Simulation summary

formula & symmetry & case & theory & electron work function [eV] \\
\hline
TmPd2Si2 (001) surface & I4/mmm & outermost layer Si, subsurface 2 Pd & r2SCAN & 4.57 \\
CoAlSi(001) surface & #11 & Al termination above CoSi & r2SCAN & 3.89 \\
SrAg$_2$Sn$_2$(101) surface & #139 & Sr termination above Ag & r2SCAN & 2.26 \\
Mn$_8$N(101) surface & #139 & a half layer of N termination above 3 Mn & r2SCAN & 4.17 \\
Ca$_2$Cu$_3$Si(010) surface & #8 & Ca$_2$Cu$_3$Si termination above Ca$_2$Cu$_3$Si & r2SCAN & 3.25 \\
CuMnCr$_4$Se$_8$(100) surface & #216 & 2 Se termination above Cr$_2$Se$_2$ & r2SCAN & 5.64 \\
Sr6Mg23 & Fm-3m & (100) surface, ending in half a plane of Mg over Sr4Mg3 & r2SCAN & 3.26 \\
Y2Fe17C3 & R-3m & (10-11) surface, ending in half a plane of Fe over 2 Fe & r2SCAN & 3.93 \\
Y$_2$NbRu$_2$(101) surface & #71 & Y termination above 2 Ru & r2SCAN & 2.79 \\
Mn$_7$Pd$_9$(101) surface & #139 & MnPd$_3$ termination above 2 Mn & r2SCAN & 4.18 \\
BaPt$_2$Sb$_2$(001) surface & #12 & a half layer of Ba termination above Sb & r2SCAN & 1.86 \\
Pd3Se & Cmcm & (001) surface, ending in Pd over Pd2Se & r2SCAN & 4.42 \\
Zr$_9$Pt$_{11}$(321) surface & #87 & Pt termination above Zr$_2$Pt$_2$ & r2SCAN & 3.85 \\
FeGaAl(001) surface & #47 & a half layer of Al termination above FeGa & r2SCAN & 4.53 \\
NbCrSi(11-21) surface & #189 & CrSi termination above Nb & r2SCAN & 4.47 \\
Th$_3$Tl$_5$(110) surface & #63 & Tl termination above Tl and 2 Th & r2SCAN & 3.78 \\